Calculated properties

Calculations on a (001) thin film of niobium (Nb) (≈12-Å-thick layer) with DFT (PBE) yield a work function of 3.56 eV.